Computed values

At the DFT (r2SCAN) level, a (01$\bar{1}$2)-oriented rhombohedral lithium hexafluorotantalate surface in R$\bar{3}$, no. 148 (F termination above 2 F, from the bulk band edges) shows an electron affinity of 3.82 eV.
At the hybrid DFT (HSE06) level, a (101)-oriented orthorhombic Sr$_{3}$BCNCl$_{2}$ surface in Pnma, no. 62 (half a plane of Sr termination above C, half a plane of Sr and Cl, from the bulk band edges) shows an electron affinity of 0.68 eV.
According to r2SCAN+rVV10, a (100)-oriented monoclinic Ba$_{12}$FeSi$_{3}$S$_{20}$ surface in Pm, no. 6 (S termination above 2 Ba, from the bulk band edges) has an electron affinity of 4.38 eV.
According to r2SCAN+U, a (010)-oriented monoclinic NH$_{4}$NaMnP$_{2}$O$_{7}$·3H$_{2}$O surface in Cc, no. 9 (H termination above 2 H, from the bulk band edges) has an electron affinity of 1.00 eV.
According to DFT (r2SCAN), a (100)-oriented orthorhombic silver aluminate surface (O termination above AgAl, from the bulk band edges) has an electron affinity of 4.80 eV.
At the hybrid DFT (HSE06) level, a (0001)-oriented rhombohedral YAgTeS surface in R$\bar{3}$m, no. 166 (Ag termination above Te, from the bulk band edges) shows an electron affinity of 2.75 eV.
At the hybrid DFT (HSE06) level, a (011)-oriented orthorhombic Sn$_{3}$GeO$_{8}$ surface in Immm, no. 71 (2 O termination above SnGe, from the bulk band edges) shows an electron affinity of 6.31 eV.
According to hybrid DFT (HSE06), a (001)-oriented tetragonal YAgTe$_{2}$ surface in P$\bar{4}$2$_{1}$m, no. 113 (2 Te termination above Y, from the bulk band edges) has an electron affinity of 3.70 eV.
According to DFT (r2SCAN), a (010) slab of orthorhombic Ag$_{3}$(NO$_{3}$)$_{2}$(N$_{3}$) in Cmc2$_{1}$, no. 36 (2 O termination above Ag, from the bulk band edges) has an electron affinity of 3.51 eV.
According to hybrid DFT (HSE06), a (01$\bar{1}$1)-oriented trigonal Hf$_{2}$(CN$_{2}$)N$_{2}$ surface in P$\bar{3}$m1, no. 164 (N termination above N and Hf$_{2}$C, from the bulk band edges) has an electron affinity of 2.68 eV.
According to DFT (r2SCAN), a (110)-oriented monoclinic sodium antimony disulfide surface in C2/c, no. 15 (Na termination above S, from the bulk band edges) has an electron affinity of 2.97 eV.
At the hybrid DFT (HSE06) level, a (100)-oriented orthorhombic potassium chlorate surface in Pnma, no. 62 (O termination above Cl, from the bulk band edges) shows an electron affinity of 0.21 eV.
At the hybrid DFT (HSE06) level, a (010)-oriented orthorhombic BaSi$_{2}$O$_{2}$N$_{2}$ surface in Pbcn, no. 60 (N termination above Si, from the bulk band edges) shows an electron affinity of 1.09 eV.
According to hybrid DFT (HSE06), the (001) surface of GaBr2 in Pnna (ending in 2 Br over GaBr2, from the bulk band edges) has an electron affinity of 3.46 eV.
As measured, LiNbO3 (R3c) has an electron affinity of 1.5 eV. According to DFT (r2SCAN), a (0001)-oriented ilmenite lithium niobate surface (Li termination above 3 O, from the bulk band edges) has an electron affinity of 2.54 eV.
At the r2SCAN+U level, a (010)-oriented triclinic La$_{5}$MnOs$_{3}$O$_{16}$ surface in P$\bar{1}$, no. 2 (O termination above O, O, La, LaOs, La, O, O, 2 O, O, 2 O and Os, from the bulk band edges) shows an electron affinity of 3.26 eV.